Computed values

Formula & Space group & Case & Method & Remark & Result \\
\hline
Li4BaAs2 & R-3m, rhombohedral & Si atom occupying an As lattice site, 1 out of 14 & optB88-vdW & doubtful: the moment doesn't fit the electron count, so bands are partly filled on this k-mesh & total spin magnetic moment of the cell 0.741 μB; largest local spin magnetic moment μ_spin 0.256 μB \\
tetragonal BaMoO4 & - & Rh atom occupying a Mo lattice site, 1 out of 4 & DFT (PBEsol) & - & total spin magnetic moment of the cell 1 μB; largest local spin magnetic moment μ_spin 0.364 μB \\
Rb2VF2Cl4 & C2/m, monoclinic & S atom occupying a Cl lattice site (site 1 of 2), 1 out of 16 & r2SCAN+D3(BJ)-ATM & - & total spin magnetic moment of the cell 3 μB; largest local spin magnetic moment μ_spin 0.799 μB \\
AgNCO & Cmcm, orthorhombic & Ti atom occupying an Ag lattice site, 8.33% Ti doping & DFT-LDA & doubtful: the moment doesn't fit the electron count, so bands are partly filled on this k-mesh & total spin magnetic moment of the cell 1.644 μB; largest local spin magnetic moment μ_spin 1.085 μB \\
α-cristobalite GeO2 & P41212 & Sb substituting for Ge, 1 in 8 & PBEsol+D3(BJ) & - & total spin magnetic moment of the cell 1 μB; largest local spin magnetic moment μ_spin 0.212 μB \\
Ba4CoTaO8 & Cmmm, orthorhombic & Cs atom occupying a Ba lattice site (site 2 of 2), 1 out of 12 & AK13 & - & total spin magnetic moment of the cell 11 μB; largest local spin magnetic moment μ_spin 2.987 μB \\
Sr4HgSn2 & R-3m, rhombohedral & Al atom occupying a Sn lattice site, 1 out of 8 & r2SCAN meta-GGA & doubtful & total spin magnetic moment of the cell 1 μB; largest local spin magnetic moment μ_spin 0.309 μB \\
ZnSnF6 & R-3, rhombohedral & Ga atom occupying a Sn lattice site, 1 out of 4 & optB88-vdW & - & total spin magnetic moment of the cell 1 μB; largest local spin magnetic moment μ_spin 0.097 μB \\
K2Sn2S5 & C2/c, monoclinic & As atom occupying a S lattice site (site 1 of 3), 1 out of 20 & DFT (PBEsol) & - & total spin magnetic moment of the cell 1 μB; largest local spin magnetic moment μ_spin 0.429 μB \\
MgCu2SiSe4 & Pmn21 & Sb substituting for Si, 1 in 4 & r2SCAN meta-GGA & - & total spin magnetic moment of the cell 1 μB; largest local spin magnetic moment μ_spin 0.135 μB \\
FeGa3 & P42/mnm, tetragonal & Pb atom occupying a Ga lattice site (2-fold site), 8.33% Pb doping & SOGGA & - & total spin magnetic moment of the cell 0.937 μB; largest local spin magnetic moment μ_spin 0.356 μB \\
CsGdS2 & R-3m, rhombohedral & Rb atom occupying a Cs lattice site, 1 out of 7 & r2SCAN meta-GGA & - & total spin magnetic moment of the cell 49 μB; largest local spin magnetic moment μ_spin 6.766 μB \\
AsS2 & P21 & V substituting for As (site 3 of 4), 1 in 8 & rVV10 & - & total spin magnetic moment of the cell 2 μB; largest local spin magnetic moment μ_spin 1.637 μB \\
ordered ZnS0.25Se0.75 & P3m1, trigonal & neutral interstitial Cu, calculated in a cell of 32 atoms & r2SCAN meta-GGA & doubtful: the moment doesn't fit the electron count, so bands are partly filled on this k-mesh & total spin magnetic moment of the cell 0.667 μB; largest local spin magnetic moment μ_spin 0.127 μB \\
SnS2 & I41/amd & Ru substituting for Sn, 1 in 8 & N12 & - & total spin magnetic moment of the cell 1.984 μB; largest local spin magnetic moment μ_spin 1.004 μB \\
TaRh7 & Fm-3m & Fe substituting for Rh (next to 12 Rh), 1 in 28 & r2SCAN meta-GGA & doubtful & total spin magnetic moment of the cell 0.600 μB \\